strontium calcium arsenide (Sr2CaAs2) (P-3m1) by r²SCAN+rVV10 => distance to the next valence band 1.10 eV
Ca2Ag3ZnAl4 intermetallic (P-4m2) by r2SCAN => states at the Fermi level 0.40 per eV per atom
rubidium plutonium tin bromide (RbPuSn2Br8) (P-1) by r²SCAN+rVV10 shifted to the HSE06 gap => refractive index at 589 nm (nearly perpendicular to the ab plane) 1.92, refractive index at 589 nm (at 5° from b) 1.96, refractive index at 589 nm (at 27° from a) 2.00
ZrNiAuAl intermetallic (P6_3mc) by r2SCAN => states at the Fermi level per eV per atom of its element (Zr 4d) 0.79, states at the Fermi level per eV per atom of its element (Ni 3d) 0.53, states at the Fermi level per eV per atom of its element (Au 5d) 0.12, states at the Fermi level per eV per atom of its element (Al 3p) 0.33
Sr6N3HI2 (P-3m1) by r²SCAN+rVV10 => electrons per atom (filled shells, N 2p) 4.8, band centre from the valence band top (filled shells, N 2p) -0.32 eV, electrons per atom (filled shells, H 1s) 1.6, band centre from the valence band top (filled shells, H 1s) -3.00 eV, electrons per atom (filled shells, I 5p) 5.7, band centre from the valence band top (filled shells, I 5p) -3.28 eV
Sc4In3Ge (Pmm2) by r2SCAN => electrons per atom (filled shells, Ge 4s) 1.4, band centre from the Fermi level (filled shells, Ge 4s) -8.60 eV, electrons per atom (filled shells, Ge 4p) 3.3, band centre from the Fermi level (filled shells, Ge 4p) -2.59 eV
Hf3Ni8Cu intermetallic (R3m) by r2SCAN => states at the Fermi level 0.73 per eV per atom
PbHF3 (P2_1/m) by HSE06 => theoretical least direct gap 6.22 eV, theoretical band gap with spin-orbit coupling 5.40 eV, theoretical least direct gap with spin-orbit coupling 5.77 eV